Simulation summary

1. Ca5(AsO4)3F in P-1: DFT (r2SCAN) arsenic 4s occupation number per atom 0.5, occupied As 4s band center relative to the valence band maximum -7.47 eV, arsenic 4p occupation number per atom 1.2, occupied As 4p band center relative to the valence band maximum -4.06 eV, oxygen 2p occupation number per atom 5.1, occupied O 2p band center relative to the valence band maximum -1.74 eV